Simulation summary

crystal	space group	case	method	remark	C_Q(⁵³Cr) [MHz]
HZO	Pc, no. 7	Cr_Hf center, polar orthorhombic phase, Hf and Zr in alternate (001) planes, charge 0, spin 1, about C1 symmetry, nucleus: Cr with 6 O at 1.79 to 2.15 Å, part of the defect and with the most spin	DD-PBE0 on HSE06 geometries	not checked against measurements	25.2
diamond cubic silicon	-	nearest-neighbor Au_Si–Cr_i pair, charge +1, spin 1, about C3v symmetry, nucleus: Cr with 9 Si at 2.49 to 2.77 Å and 1 Au at 2.59 Å, part of the defect and with the most spin	DD-PBE0 on HSE06 geometries	not checked against measurements; may be spin-contaminated	1.31
zincblende SiGe	-	Cr_Si center, an ordered alloy, charge 0, spin 1, about Td symmetry, nucleus: Cr with 4 Ge at 2.48 Å, part of the defect and with the most spin	DFT-HSE06	not checked against measurements; may be spin-contaminated	0.00